HSE06 on r2SCAN+rVV10 geometries gives polar orthorhombic (Pca21) HfO2 with Se on 6.25% of the anion sites (tetragonal-phase-mediated homogeneous ferroelectric switching, Hf32O60Se4 supercell, zero external stress) (remark: not checked against measurements; the tetragonal structure is no minimum here, so the path may pass by others) an energy barrier for polarization reversal of 99.5 meV per formula unit. ωB97M-V//ωB97X-D3(BJ) gives the dissociation of RuI(CO)3 into Ru(CO)3 and I in the gas phase (remark: not checked against measurements) a bond dissociation energy at 0 K of 2.58 eV. r2SCAN predicts that vacant Ga site near the interface of pseudomorphic Al0.5Ga0.5N on GaN(0001) (6.0 Å into Al0.5Ga0.5N from interface 2, the N-polarity (000-1) surface of GaN adjoining Al0.5Ga0.5N, 4 N first neighbours) (remark: one site in one model; one charge is only metastable; the defect moves or rebonds away from this site; a broken-symmetry spin state; the same calculation in HSE06 missed its lab check) has an energy of the +2/+1 transition level relative to the valence-band edge of GaN of -0.82 eV. ωB97X-D3(BJ) gives the transition state for the gas-phase protolysis reaction TaBr5 + N2H4 → Ta(NH2NH)Br4 + HBr (step 2 of the 2-step singlet mechanism) a tantalum–bromine distance for the bond that the reaction cleaves of 4.52 Å, a Mayer bond index of the Ta-Br bond that the reaction cleaves of 0.03, a hydrogen–nitrogen distance for the bond that the reaction cleaves of 1.40 Å, a Mayer bond index of the H-N bond that the reaction cleaves of 0.27, a separation of the tantalum and nitrogen atoms between which the reaction forms a bond of 2.08 Å and a Ta–N Mayer BO (bond made in the reaction) of 1.35.